InGaNAs (space group No. 156) was studied in DFT (PBEsol), where its cell volume per atom equals 18.9 Å3/atom.